crystal & symmetry & system & functional & result \\
\hline
Al6P5Sb & P3m1 & Si substituting for P (site 5 of 5), 1 in 15 & r²SCAN & unit-cell parameter a 3.933 angstrom; c-axis lattice parameter 19.60 angstrom; mean dopant-site bond length (CN = 4) 2.394 angstrom; change in cell volume per atom 0.278 % \\
La$_{2}$Y$_{2}$Ge$_{2}$O & I4/mmm, tetragonal & - & r²SCAN & unit-cell parameter a 4.572 angstrom; c-axis lattice parameter 16.36 angstrom; ρ 5.991 g/cc; mean nearest-neighbour (NN) spacing 2.692 angstrom; shortest interatomic distance d$_{min}$ 2.286 angstrom \\